{"compound": "wurtzite gallium(III) nitride", "system": "Fe_Ga-Mg_Ga pair, charge 0, spin 2, about Cs symmetry, nucleus: Ga with 4 N at 1.91 to 1.98 Å, 3.21 Å from the atom with the most spin, mean of 2 alike", "method": "r²SCAN on HSE06 geometries", "remark": "the isotropic part lacks core polarization; in a test radical the isotropic part was over 25% off the all-electron value", "A_iso(⁶⁹Ga) [MHz]": 11.6, "⁶⁹Ga anisotropic hyperfine parameter b (A∥ = a + 2b) [MHz]": 1.09}